First-principles data

* amorphous Ga-Zn-O with Ga:Zn = 2:1, O atom (neighbours Ga at 1.90 Å (which has 4 O), Ga at 1.93 Å (5 O), Zn at 2.05 Å (6 O), Zn at 2.12 Å (4 O)), defect-free, melt-quenched sample 1, broadened by 1 eV, energy scale aligned to the experimental peak of ZnO: r²SCAN with half a core hole (remark: such values missed their lab check; a learned potential made the glass) O K-edge onset energy (σ = 0.25 Mb) 532.83 eV, center of mass of the O K-edge XAS spectrum between 528 and 548 eV 539.37 eV, position of the 1st of 2 absorption peaks at the O K edge 536.8 eV, O K-edge photoabsorption peak location (no. 2 of 2) 539.3 eV
* amorphous In-Ga-O with In:Ga = 1:1, O atom (of a hydroxyl; neighbours Ga at 2.15 Å (which has 5 O), In at 2.16 Å (5 O), In at 2.35 Å (6 O); H at 0.979 Å; 0.98 Å from the defect) at interstitial H (charge +1; as a hydroxyl; nearest metals Ga at 2.5 Å, In at 2.6 Å, In at 2.9 Å, Ga at 3.1 Å and Ga at 3.2 Å), smeared by 1 eV, energy axis anchored to the peak position measured for ZnO: r²SCAN with half a core hole (remark: such values missed their lab check; a learned potential made the glass) O K-edge onset energy (σ = 0.25 Mb) 533.56 eV, center of mass of the O K-edge XAS spectrum between 528 and 548 eV 539.87 eV, position of the 1st of 3 absorption peaks at the O K edge 535.1 eV, O K-edge photoabsorption peak location (no. 2 of 3) 537.5 eV, O K-edge photoabsorption peak location (no. 3 of 3) 540.1 eV
* amorphous Ga-Zn-O with Ga:Zn = 1:1, O atom (neighbours Ga at 1.85 Å (which has 4 O), Ga at 1.88 Å (5 O), Zn at 1.95 Å (4 O)), defect-free, melt-quenched sample 1, broadened by 1 eV, energy scale aligned to the experimental peak of ZnO: r²SCAN with half a core hole (remark: such values missed their lab check; a learned potential made the glass) O K-edge onset energy (σ = 0.25 Mb) 532.84 eV, center of mass of the O K-edge XAS spectrum between 528 and 548 eV 539.44 eV, position of the 1st of 3 absorption peaks at the O K edge 534.6 eV, O K-edge photoabsorption peak location (no. 2 of 3) 537.8 eV, O K-edge photoabsorption peak location (no. 3 of 3) 539.9 eV
* amorphous InGaZnO_x (In/Ga/Zn molar ratio 5/1/6), O atom (neighbours Zn at 1.85 Å (which has 3 O), Ga at 1.85 Å (4 O), Zn at 2.00 Å (4 O), Zn at 2.40 Å (4 O); 3.93 Å from the defect) at an O vacancy (charge +2; the missing O was bonded to 1 In and 3 Zn; nearest metals Zn at 2.2 Å, In at 2.3 Å, Zn at 2.3 Å, Zn at 2.9 Å and Zn at 3.7 Å), smeared by 1 eV, energy axis anchored to the peak position measured for ZnO: r²SCAN with half a core hole (remark: such values missed their lab check; a learned potential made the glass; includes a lasting rearrangement of the glass) O K-edge onset energy (σ = 0.25 Mb) 532.18 eV, center of mass of the O K-edge XAS spectrum between 528 and 548 eV 538.89 eV, position of the 1st of 3 absorption peaks at the O K edge 535.0 eV, O K-edge photoabsorption peak location (no. 2 of 3) 538.0 eV, O K-edge photoabsorption peak location (no. 3 of 3) 544.7 eV
* amorphous Ga-Zn oxide (Ga:Zn = 1:5), O atom (neighbours Ga at 1.87 Å (which has 4 O), Ga at 1.90 Å (4 O), Ga at 1.92 Å (4 O)), defect-free, quenched sample 7, 1 eV broadening, energy scale calibrated to ZnO's measured peak: LAK with a full core hole on r²SCAN geometries (remark: such values missed their lab check; a learned potential made the glass) O K-edge onset energy (σ = 0.25 Mb) 532.56 eV, center of mass of the O K-edge XAS spectrum between 528 and 548 eV 538.76 eV, position of the 1st of 3 absorption peaks at the O K edge 534.3 eV, O K-edge photoabsorption peak location (no. 2 of 3) 539.0 eV, O K-edge photoabsorption peak location (no. 3 of 3) 544.0 eV
* amorphous InGaZnO4 quenched at 270 K/ps, O atom (neighbours In at 2.03 Å (which has 5 O), In at 2.04 Å (5 O), In at 2.36 Å (6 O); 3.99 Å from the defect) at an O vacancy (charge 0; the missing O was bonded to 1 In, 1 Ga and 2 Zn; nearest metals In at 1.6 Å, Zn at 1.8 Å, Ga at 2.3 Å, Zn at 2.8 Å and Ga at 3.4 Å), smeared by 1 eV, energy axis anchored to the peak position measured for ZnO: LAK with a full core hole on r²SCAN geometries (remark: such values missed their lab check; a learned potential made the glass) O K-edge onset energy (σ = 0.25 Mb) 530.86 eV, center of mass of the O K-edge XAS spectrum between 528 and 548 eV 538.36 eV, position of the 1st of 3 absorption peaks at the O K edge 532.5 eV, O K-edge photoabsorption peak location (no. 2 of 3) 537.5 eV, O K-edge photoabsorption peak location (no. 3 of 3) 544.0 eV
* amorphous InGaZnO_x (In/Ga/Zn molar ratio 1/4/1), O atom (of a hydroxyl; neighbours Ga at 1.83 Å (which has 4 O), Zn at 2.01 Å (5 O); H at 1.008 Å; 1.01 Å from the defect) at interstitial H (charge +1; as a hydroxyl; nearest metals Ga at 2.3 Å, Ga at 2.4 Å, Zn at 2.5 Å, Zn at 2.6 Å and Ga at 3.1 Å), smeared by 1 eV, energy axis anchored to the peak position measured for ZnO: r²SCAN with a full core hole (remark: such values missed their lab check; a learned potential made the glass) O K-edge onset energy (σ = 0.25 Mb) 534.06 eV, center of mass of the O K-edge XAS spectrum between 528 and 548 eV 539.80 eV, position of the 1st of 3 absorption peaks at the O K edge 536.7 eV, O K-edge photoabsorption peak location (no. 2 of 3) 539.7 eV, O K-edge photoabsorption peak location (no. 3 of 3) 545.4 eV
* amorphous In-Zn-O with In:Zn = 1:1, O atom (neighbours Zn at 1.92 Å (which has 4 O), Zn at 2.01 Å (4 O), In at 2.22 Å (5 O), In at 2.27 Å (6 O)), defect-free, melt-quenched sample 7, broadened by 1 eV, energy scale aligned to the experimental peak of ZnO: LAK with a full core hole on r²SCAN geometries (remark: such values missed their lab check; a learned potential made the glass) O K-edge onset energy (σ = 0.25 Mb) 531.49 eV, center of mass of the O K-edge XAS spectrum between 528 and 548 eV 538.29 eV, position of the 1st of 3 absorption peaks at the O K edge 534.2 eV, O K-edge photoabsorption peak location (no. 2 of 3) 536.8 eV, O K-edge photoabsorption peak location (no. 3 of 3) 541.1 eV
* amorphous InGaZnO_x (In/Ga/Zn molar ratio 1/1/2), O atom (neighbours Ga at 1.86 Å (which has 4 O), Zn at 2.00 Å (4 O), Zn at 2.04 Å (5 O), Zn at 2.09 Å (5 O)), defect-free, melt-quenched sample 6, broadened by 1 eV, energy scale aligned to the experimental peak of ZnO: r²SCAN with half a core hole (remark: such values missed their lab check; a learned potential made the glass) O K-edge onset energy (σ = 0.25 Mb) 532.53 eV, center of mass of the O K-edge XAS spectrum between 528 and 548 eV 539.11 eV, photon energy at the only peak of the oxygen K-edge X-ray absorption spectrum 538.2 eV
* amorphous In-Ga oxide (In:Ga = 3:1), O atom (neighbours In at 2.13 Å (which has 6 O), In at 2.14 Å (5 O), In at 2.19 Å (6 O), In at 2.20 Å (7 O)), defect-free, quenched sample 7, 1 eV broadening, energy scale calibrated to ZnO's measured peak: r²SCAN with a full core hole (remark: such values missed their lab check; a learned potential made the glass) O K-edge onset energy (σ = 0.25 Mb) 531.84 eV, center of mass of the O K-edge XAS spectrum between 528 and 548 eV 538.45 eV, position of the 1st of 3 absorption peaks at the O K edge 533.6 eV, O K-edge photoabsorption peak location (no. 2 of 3) 538.2 eV, O K-edge photoabsorption peak location (no. 3 of 3) 542.0 eV
* amorphous In-Zn-O with In:Zn = 2:1, O atom (neighbours Zn at 1.95 Å (which has 4 O), Zn at 2.02 Å (5 O), In at 2.18 Å (5 O), In at 2.44 Å (6 O)), defect-free, melt-quenched sample 8, broadened by 1 eV, energy scale aligned to the experimental peak of ZnO: r²SCAN with a full core hole (remark: such values missed their lab check; a learned potential made the glass) O K-edge onset energy (σ = 0.25 Mb) 531.52 eV, center of mass of the O K-edge XAS spectrum between 528 and 548 eV 538.32 eV, position of the 1st of 3 absorption peaks at the O K edge 533.2 eV, O K-edge photoabsorption peak location (no. 2 of 3) 535.1 eV, O K-edge photoabsorption peak location (no. 3 of 3) 538.8 eV
* amorphous InGaZnO_x (In/Ga/Zn molar ratio 10/1/1), O atom (neighbours In at 2.11 Å (which has 5 O), In at 2.17 Å (5 O), In at 2.17 Å (6 O), In at 2.18 Å (6 O)), defect-free, melt-quenched sample 6, broadened by 1 eV, energy scale aligned to the experimental peak of ZnO: r²SCAN with half a core hole (remark: such values missed their lab check; a learned potential made the glass) O K-edge onset energy (σ = 0.25 Mb) 531.85 eV, center of mass of the O K-edge XAS spectrum between 528 and 548 eV 538.63 eV, position of the 1st of 4 absorption peaks at the O K edge 533.9 eV, O K-edge photoabsorption peak location (no. 2 of 4) 537.6 eV, O K-edge photoabsorption peak location (no. 3 of 4) 540.0 eV, photon energy of the 4th of 4 absorption maxima at the oxygen K edge 545.0 eV
* amorphous In-Ga-Zn oxide (In:Ga:Zn = 2:3:1), O atom (of a hydroxyl; neighbours Ga at 1.89 Å (which has 5 O), In at 2.10 Å (6 O), Zn at 2.27 Å (5 O); H at 0.990 Å; 0.99 Å from the defect) at interstitial H (charge +1; as a hydroxyl; nearest metals Ga at 2.4 Å, Ga at 2.5 Å, Ga at 2.6 Å, In at 2.8 Å and Zn at 2.8 Å), 1 eV broadening, energy scale calibrated to ZnO's measured peak: r²SCAN with half a core hole (remark: such values missed their lab check; a learned potential made the glass) O K-edge onset energy (σ = 0.25 Mb) 533.86 eV, center of mass of the O K-edge XAS spectrum between 528 and 548 eV 540.73 eV, position of the 1st of 3 absorption peaks at the O K edge 536.1 eV, O K-edge photoabsorption peak location (no. 2 of 3) 540.2 eV, O K-edge photoabsorption peak location (no. 3 of 3) 546.3 eV
* amorphous InGaZnO_x (In/Ga/Zn molar ratio 3/1/2), O atom (neighbours Ga at 1.94 Å (which has 4 O), In at 2.22 Å (5 O), In at 2.22 Å (5 O), In at 2.30 Å (6 O); 1.67 Å from the defect) at an O vacancy (charge +2; the missing O was bonded to 2 In, 1 Ga and 1 Zn; nearest metals In at 2.0 Å, Ga at 2.1 Å, In at 2.6 Å, Zn at 2.8 Å and Zn at 3.2 Å), smeared by 1 eV, energy axis anchored to the peak position measured for ZnO: LAK with a full core hole on r²SCAN geometries (remark: such values missed their lab check; a learned potential made the glass; includes a lasting rearrangement of the glass) O K-edge onset energy (σ = 0.25 Mb) 532.08 eV, center of mass of the O K-edge XAS spectrum between 528 and 548 eV 537.94 eV, position of the 1st of 2 absorption peaks at the O K edge 533.6 eV, O K-edge photoabsorption peak location (no. 2 of 2) 539.7 eV
* amorphous In-Ga oxide (In:Ga = 1:2), mean spectrum of 8 random O atoms, defect-free, quenched sample 2, 1 eV broadening, energy scale calibrated to ZnO's measured peak: r²SCAN with half a core hole (remark: such values missed their lab check; a learned potential made the glass) O K-edge onset energy (σ = 0.25 Mb) 531.89 eV, center of mass of the O K-edge XAS spectrum between 528 and 548 eV 539.12 eV, position of the 1st of 2 absorption peaks at the O K edge 535.2 eV, O K-edge photoabsorption peak location (no. 2 of 2) 539.8 eV
* amorphous In-Zn-O with In:Zn = 1:3, O atom (neighbours Zn at 1.92 Å (which has 4 O), Zn at 1.94 Å (4 O), Zn at 1.95 Å (4 O), Zn at 2.19 Å (4 O)), defect-free, melt-quenched sample 6, broadened by 1 eV, energy scale aligned to the experimental peak of ZnO: LAK with a full core hole on r²SCAN geometries (remark: such values missed their lab check; a learned potential made the glass) O K-edge onset energy (σ = 0.25 Mb) 531.75 eV, center of mass of the O K-edge XAS spectrum between 528 and 548 eV 538.54 eV, position of the 1st of 4 absorption peaks at the O K edge 534.5 eV, O K-edge photoabsorption peak location (no. 2 of 4) 536.5 eV, O K-edge photoabsorption peak location (no. 3 of 4) 539.7 eV, photon energy of the 4th of 4 absorption maxima at the oxygen K edge 543.8 eV
* amorphous InGaZnO_x (In/Ga/Zn molar ratio 3/2/1), O atom (neighbours In at 2.06 Å (which has 5 O), In at 2.07 Å (6 O), In at 2.14 Å (6 O)), defect-free, melt-quenched sample 5, broadened by 1 eV, energy scale aligned to the experimental peak of ZnO: r²SCAN with a full core hole (remark: such values missed their lab check; a learned potential made the glass) O K-edge onset energy (σ = 0.25 Mb) 531.39 eV, center of mass of the O K-edge XAS spectrum between 528 and 548 eV 538.43 eV, position of the 1st of 2 absorption peaks at the O K edge 532.9 eV, O K-edge photoabsorption peak location (no. 2 of 2) 537.8 eV
* amorphous InGaZnO_x (In/Ga/Zn molar ratio 4/1/1), O atom (neighbours Ga at 1.82 Å (which has 4 O), In at 2.08 Å (5 O), In at 2.11 Å (4 O); 2.57 Å from the defect) at an O vacancy (charge 0; the missing O was bonded to 2 In and 1 Ga; nearest metals In at 1.3 Å, In at 1.9 Å, Ga at 2.6 Å, Zn at 3.1 Å and In at 3.9 Å), smeared by 1 eV, energy axis anchored to the peak position measured for ZnO: r²SCAN with half a core hole (remark: such values missed their lab check; a learned potential made the glass) O K-edge onset energy (σ = 0.25 Mb) 531.62 eV, center of mass of the O K-edge XAS spectrum between 528 and 548 eV 538.58 eV, position of the 1st of 3 absorption peaks at the O K edge 532.8 eV, O K-edge photoabsorption peak location (no. 2 of 3) 535.5 eV, O K-edge photoabsorption peak location (no. 3 of 3) 538.5 eV
* amorphous Ga-Zn-O with Ga:Zn = 5:1, O atom (neighbours Ga at 1.83 Å (which has 4 O), Ga at 1.84 Å (4 O), Ga at 1.91 Å (4 O)), defect-free, melt-quenched sample 5, broadened by 1 eV, energy scale aligned to the experimental peak of ZnO: r²SCAN with half a core hole (remark: such values missed their lab check; a learned potential made the glass) O K-edge onset energy (σ = 0.25 Mb) 533.11 eV, center of mass of the O K-edge XAS spectrum between 528 and 548 eV 539.63 eV, position of the 1st of 2 absorption peaks at the O K edge 534.3 eV, O K-edge photoabsorption peak location (no. 2 of 2) 538.7 eV
* amorphous In-Zn-O with In:Zn = 1:5, O atom (of a hydroxyl; neighbours Zn at 1.94 Å (which has 4 O), Zn at 1.97 Å (4 O), Zn at 2.40 Å (4 O); H at 1.014 Å; 1.01 Å from the defect) at interstitial H (charge +1; as a hydroxyl; nearest metals Zn at 2.3 Å, Zn at 2.4 Å, Zn at 2.5 Å, Zn at 2.6 Å and Zn at 3.1 Å), smeared by 1 eV, energy axis anchored to the peak position measured for ZnO: LAK with a full core hole on r²SCAN geometries (remark: such values missed their lab check; a learned potential made the glass) O K-edge onset energy (σ = 0.25 Mb) 533.19 eV, center of mass of the O K-edge XAS spectrum between 528 and 548 eV 539.49 eV, position of the 1st of 2 absorption peaks at the O K edge 536.4 eV, O K-edge photoabsorption peak location (no. 2 of 2) 539.7 eV
* amorphous InGaZnO_x (In/Ga/Zn molar ratio 2/1/1), mean spectrum of 64 random O atoms, free of defects, 1 eV spectral broadening, measured ZnO peak used as the energy calibration standard: r²SCAN with half a core hole (remark: such values missed their lab check; a learned potential made the glass) O K-edge onset energy (σ = 0.25 Mb) 531.69 eV, center of mass of the O K-edge XAS spectrum between 528 and 548 eV 538.66 eV, position of the 1st of 2 absorption peaks at the O K edge 534.5 eV, O K-edge photoabsorption peak location (no. 2 of 2) 538.1 eV
* amorphous In-Ga-O with In:Ga = 1:5, O atom (neighbours Ga at 1.91 Å (which has 5 O), Ga at 2.02 Å (5 O), In at 2.05 Å (6 O), In at 2.23 Å (6 O)), defect-free, melt-quenched sample 3, broadened by 1 eV, energy scale aligned to the experimental peak of ZnO: r²SCAN with half a core hole (remark: such values missed their lab check; a learned potential made the glass) O K-edge onset energy (σ = 0.25 Mb) 532.49 eV, center of mass of the O K-edge XAS spectrum between 528 and 548 eV 539.20 eV, position of the 1st of 2 absorption peaks at the O K edge 534.4 eV, O K-edge photoabsorption peak location (no. 2 of 2) 540.0 eV
* amorphous InGaZnO_x (In/Ga/Zn molar ratio 1/3/2), O atom (neighbours Ga at 1.84 Å (which has 4 O), Ga at 1.84 Å (4 O), Zn at 1.99 Å (4 O)), defect-free, melt-quenched sample 8, broadened by 1 eV, energy scale aligned to the experimental peak of ZnO: LAK with a full core hole on r²SCAN geometries (remark: such values missed their lab check; a learned potential made the glass) O K-edge onset energy (σ = 0.25 Mb) 532.55 eV, center of mass of the O K-edge XAS spectrum between 528 and 548 eV 538.78 eV, position of the 1st of 3 absorption peaks at the O K edge 534.5 eV, O K-edge photoabsorption peak location (no. 2 of 3) 537.7 eV, O K-edge photoabsorption peak location (no. 3 of 3) 546.6 eV
* amorphous In-Zn-O with In:Zn = 5:1, O atom (of a hydroxyl; neighbours Zn at 1.98 Å (which has 4 O), Zn at 2.12 Å (5 O), In at 2.21 Å (6 O); H at 1.026 Å; 1.03 Å from the defect) at interstitial H (charge +1; as a hydroxyl; nearest metals Zn at 2.5 Å, Zn at 2.5 Å, In at 2.7 Å, In at 2.7 Å and In at 2.8 Å), smeared by 1 eV, energy axis anchored to the peak position measured for ZnO: r²SCAN with half a core hole (remark: such values missed their lab check; a learned potential made the glass) O K-edge onset energy (σ = 0.25 Mb) 533.34 eV, center of mass of the O K-edge XAS spectrum between 528 and 548 eV 540.14 eV, position of the 1st of 3 absorption peaks at the O K edge 536.3 eV, O K-edge photoabsorption peak location (no. 2 of 3) 538.1 eV, O K-edge photoabsorption peak location (no. 3 of 3) 541.7 eV
* amorphous In-Ga-Zn oxide (In:Ga:Zn = 1:3:6), O atom (of those within 4 Å) whose 1s level changes most at an O vacancy (charge 0): r²SCAN with half a core hole (remark: such values missed their lab check; a learned potential made the glass; some sites may ionize in a larger cell; some sites include a lasting rearrangement of the glass) O K-edge XAS onset energy averaged over 33 sites (at a cross section of 0.25 Mb, broadened by 1 eV, aligned to the experimental ZnO peak) 531.75 eV, O K-edge XANES onset energy (minimum across 33 sites, 0.25 Mb cross-section criterion, 1 eV broadening, energy scale aligned with the measured ZnO peak) 530.51 eV, maximum O K-edge absorption onset over 33 sites (cross-section threshold 0.25 Mb, 1 eV broadening, calibrated to the measured ZnO peak) 533.02 eV, 1σ spread in the O K-edge onset energy across 33 sites 0.60 eV, photon energy at which the O K-edge cross-section first reaches 0.25 Mb, averaged over the 3 sites bonded to 1 Ga and 2 Zn (1 eV broadening, calibrated to the measured ZnO peak) 532.05 eV
* glassy Ga2O3, O atom (neighbours Ga at 1.87 Å (which has 4 O), Ga at 1.91 Å (4 O), Ga at 1.92 Å (3 O); 3.22 Å from the defect) at an O vacancy (charge 0; the missing O was bonded to 3 Ga; nearest metals Ga at 1.4 Å, Ga at 1.7 Å, Ga at 2.5 Å, Ga at 3.3 Å and Ga at 3.4 Å), smeared by 1 eV, energy axis anchored to the peak position measured for ZnO: LAK with a full core hole on r²SCAN geometries (remark: such values missed their lab check; a learned potential made the glass) O K-edge onset energy (σ = 0.25 Mb) 532.49 eV, center of mass of the O K-edge XAS spectrum between 528 and 548 eV 538.88 eV, position of the 1st of 3 absorption peaks at the O K edge 534.2 eV, O K-edge photoabsorption peak location (no. 2 of 3) 538.0 eV, O K-edge photoabsorption peak location (no. 3 of 3) 546.4 eV
* amorphous InGaZnO_x (In/Ga/Zn molar ratio 3/1/1), O atom (neighbours Zn at 1.93 Å (which has 4 O), In at 2.10 Å (5 O), In at 2.18 Å (6 O), In at 2.22 Å (6 O)), defect-free, melt-quenched sample 5, broadened by 1 eV, energy scale aligned to the experimental peak of ZnO: LAK with a full core hole on r²SCAN geometries (remark: such values missed their lab check; a learned potential made the glass) O K-edge onset energy (σ = 0.25 Mb) 532.00 eV, center of mass of the O K-edge XAS spectrum between 528 and 548 eV 538.37 eV, position of the 1st of 3 absorption peaks at the O K edge 534.0 eV, O K-edge photoabsorption peak location (no. 2 of 3) 536.4 eV, O K-edge photoabsorption peak location (no. 3 of 3) 538.0 eV
* amorphous In-Ga-Zn oxide (In:Ga:Zn = 1:2:1), O atom (neighbours Ga at 1.83 Å (which has 4 O), Zn at 1.90 Å (4 O), In at 2.13 Å (5 O)), defect-free, quenched sample 6, 1 eV broadening, energy scale calibrated to ZnO's measured peak: r²SCAN with half a core hole (remark: such values missed their lab check; a learned potential made the glass) O K-edge onset energy (σ = 0.25 Mb) 531.83 eV, center of mass of the O K-edge XAS spectrum between 528 and 548 eV 539.08 eV, photon energy at the only peak of the oxygen K-edge X-ray absorption spectrum 537.6 eV
* amorphous In-Zn-O with In:Zn = 1:2, O atom (neighbours Zn at 1.96 Å (which has 5 O), Zn at 1.97 Å (4 O), In at 2.13 Å (6 O), In at 2.25 Å (6 O)), defect-free, melt-quenched sample 5, broadened by 1 eV, energy scale aligned to the experimental peak of ZnO: r²SCAN with a full core hole (remark: such values missed their lab check; a learned potential made the glass) O K-edge onset energy (σ = 0.25 Mb) 531.80 eV, center of mass of the O K-edge XAS spectrum between 528 and 548 eV 538.64 eV, position of the 1st of 3 absorption peaks at the O K edge 534.4 eV, O K-edge photoabsorption peak location (no. 2 of 3) 536.4 eV, O K-edge photoabsorption peak location (no. 3 of 3) 541.9 eV
* amorphous In-Ga-O with In:Ga = 2:1, O atom (neighbours Ga at 1.88 Å (which has 4 O), In at 2.13 Å (5 O), In at 2.23 Å (5 O), In at 2.53 Å (6 O); 1.82 Å from the defect) at an O vacancy (charge +2; the missing O was bonded to 1 In and 2 Ga; nearest metals Ga at 2.1 Å, Ga at 2.2 Å, In at 2.3 Å, Ga at 3.2 Å and In at 3.5 Å), smeared by 1 eV, energy axis anchored to the peak position measured for ZnO: r²SCAN with a full core hole (remark: such values missed their lab check; a learned potential made the glass) O K-edge onset energy (σ = 0.25 Mb) 532.02 eV, center of mass of the O K-edge XAS spectrum between 528 and 548 eV 538.29 eV, position of the 1st of 2 absorption peaks at the O K edge 533.8 eV, O K-edge photoabsorption peak location (no. 2 of 2) 537.8 eV
* amorphous InGaZnO_x (In/Ga/Zn molar ratio 2/1/3), O atom (neighbours Zn at 1.93 Å (which has 4 O), Zn at 1.95 Å (5 O), In at 2.05 Å (5 O)), defect-free, melt-quenched sample 4, broadened by 1 eV, energy scale aligned to the experimental peak of ZnO: LAK with a full core hole on r²SCAN geometries (remark: such values missed their lab check; a learned potential made the glass) O K-edge onset energy (σ = 0.25 Mb) 531.51 eV, center of mass of the O K-edge XAS spectrum between 528 and 548 eV 538.21 eV, position of the 1st of 2 absorption peaks at the O K edge 534.6 eV, O K-edge photoabsorption peak location (no. 2 of 2) 536.8 eV
* amorphous InGaZnO_x (In/Ga/Zn molar ratio 4/2/3), O atom (of those within 4 Å) whose 1s level changes most at an O vacancy (charge 0): r²SCAN with a full core hole (remark: such values missed their lab check; a learned potential made the glass; some sites may ionize in a larger cell; some sites include a lasting rearrangement of the glass) ⟨E_onset⟩ of the O K edge (mean of 4 sites coordinated to 1 In + 1 Ga + 1 Zn, σ_abs = 0.25 Mb, broadening 1 eV, aligned to exp. ZnO peak) 531.59 eV, centroid of the O K-edge X-ray absorption spectrum between 528 and 548 eV, broadened by 1 eV, aligned to the experimental peak of ZnO and averaged over 23 sites 538.49 eV, centroid energy Ec of the O K-edge X-ray absorption spectrum (integration window 528–548 eV, 1 eV broadening, measured ZnO peak as energy calibrant, smallest value for 23 sites) 538.00 eV, normalized first moment of the O K-edge XAS over 528–548 eV (1 eV broadening, energy axis aligned to the experimental ZnO peak, highest of 23 sites) 538.97 eV, 1σ of the O K-edge XANES centroid (N = 23 sites) 0.25 eV, centroid of the O K-edge X-ray absorption spectrum between 528 and 548 eV, broadened by 1 eV, aligned to the experimental peak of ZnO and averaged over the 3 sites where O is coordinated by 2 In, 1 Ga and 1 Zn 538.58 eV